Simulation summary

r²SCAN+rVV10 predicts that the tetragonal polymorph of ZrO2 (P42/nmc) (clamped to the polar phase's (001) plane at 0% biaxial strain, in its own lowest orientation) has a Bader charge of Zr (average) of 2.69 e and a Bader charge of O (average) of -1.35 e.